Simulation summary

At the r2SCAN+rVV10 level, rhombohedral P1 S2 Zr2 [R-3m, No. 166] shows a net moment of 0.0 μB per atom.
At the r2SCAN+rVV10 level, triclinic As4 K5 [P1, No. 1] shows a net moment of 0.0 μB per atom.
According to r2SCAN+rVV10, monoclinic La1 Rb1 Se4 Tl1 Y1 [P2/m, No. 10] has a net moment of 0.0 μB per atom.
At the DFT-r2SCAN level, monoclinic Ce2 O6 Zr1 [P21/m, No. 11] shows a net moment of 0.0 μB per atom.
At the DFT-HSE06 level, orthorhombic La1 Na1 O4 Si1 [Pnma, No. 62] shows a net moment of 0.0 μB per atom.
At the DFT-r2SCAN level, Sr2Am2O5 [Cmcm] (remark: the magnetic order is undecided) shows a net moment of 1.3 μB per atom.
At the r2SCAN+rVV10 level, triclinic Ag8 B7 Gd1 Hg15 Se32 Zn1 [P1, No. 1] (remark: the magnetic order is undecided) shows a net moment of 0.1 μB per atom.
At the DFT-r2SCAN level, GdIr2Si2 [I4/mmm] shows a net moment of 0.0 μB per atom.
According to DFT-r2SCAN, tetragonal Mo1 Pt3 [I4/mmm, No. 139] has a net moment of 0.1 μB per atom.
At the DFT-r2SCAN level, tetragonal Ni2 Sn5 [I4/m, No. 87] shows a net moment of 0.0 μB per atom.
At the DFT-r2SCAN level, monoclinic Au22 Cu6 K7 [C2/m, No. 12] shows a net moment of 0.0 μB per atom.
At the DFT-r2SCAN level, Y2N [R-3m] shows a net moment of 0.0 μB per atom.
At the DFT-r2SCAN level, Mg9Al2P8 [Cc] shows a net moment of 0.0 μB per atom.
At the DFT-r2SCAN level, Ti10Hg7N6 [P2/m] shows a net moment of 0.0 μB per atom.
According to DFT-r2SCAN, Li4CaMg2Si2N6 [C2/m] has a net moment of 0.0 μB per atom.
At the r2SCAN+U level, Ruddlesden–Popper Sr2FeO3F shows a net moment of 0.0 μB per atom.